According to DD-PBE0 on HSE06 geometries, interstitial gold (Au_{i}) in β-Si3N4 (P6_3/m) (charge 0, spin 1/2, about C3h symmetry, nucleus: N with 3 Si at 1.73 to 1.74 Å, 5.42 Å from the atom with the most spin, mean of 6 alike) has an isotropic ¹⁴N hyperfine coupling a of 0.86 MHz, an axial ¹⁴N hyperfine coupling b (A∥ = a + 2b) of 0.13 MHz, a quadrupole coupling eQVzz/h of ¹⁴N of -2.38 MHz and a net spin on the atom (in its Voronoi cell) of 0.003 electrons.
According to r2SCAN on HSE06 geometries, a vacant nitrogen site (Va_{N}) in wurtzite GaN (charge +2, spin 1/2, about C3v symmetry, nucleus: N with 4 Ga at 1.89 to 1.98 Å, 1.89 Å from the atom with the most spin, mean of 6 alike) (remark: this charge is never the stable one; in a test radical the isotropic part was over 25% off the all-electron value) has an isotropic ¹⁴N hyperfine coupling a of 4.47 MHz and an axial ¹⁴N hyperfine coupling b (A∥ = a + 2b) of 1.41 MHz.